First-principles data

Task: estimate the PBEsol result for MoTiV4 (F-43m) (-0.8% uniaxial strain along [001]).
Answer: theoretical band gap 0.0 eV

Task: estimate the PBEsol result for CoNi2Pt (Pmm2).
Answer: theoretical band gap 0.0 eV

When GaAs0.75Sb0.25 (alloy, F-43m) is measured, the band gap is 1.08 eV (film, 300 K, photoemission).
Task: estimate the HSE06 result for Ga4SbAs3 (P-43m).
Answer: theoretical band gap 0.7 eV

Task: estimate the PBE result for GeHfN8Si4 (Pm) (+1.2% biaxial strain in the (001) plane).
Answer: theoretical band gap 3.0 eV

Q: What does HSE06 give for BiCa3P (Pmm2)?
A: The theoretical band gap is 0.0 eV.

Task: estimate the HSE03 result for Hg5PbS6 (Pm).
Answer: theoretical band gap 0.8 eV

Q: What does HSE06@PBE give for BaCa2F6 (P-3m1)?
A: The theoretical band gap is 8.8 eV.

Q: What does AM05 give for CuO2Zn (P3m1)?
A: The theoretical band gap is 0.0 eV.